An In atom (bonded to 5 O; 3.66 Å from the defect) at an O vacancy (charge +2; the missing O was bonded to 1 In and 3 Zn; nearest metals Zn at 2.2 Å, In at 2.2 Å, Zn at 2.4 Å, Zn at 2.5 Å and Zn at 3.3 Å) in amorphous InGaZnO4 was studied in r2SCAN (remark: not checked against measurements; a learned potential made the glass; without the cell's charged background, about 0.2 eV higher per unit of positive charge; with the core hole its sign may differ), where its initial-state In 1s core-level binding energy shift relative to the In average in the defect-free film equals 0.23 eV and its initial-state In 1s core-level binding energy shift relative to the same atom in the defect-free structure equals 0.28 eV.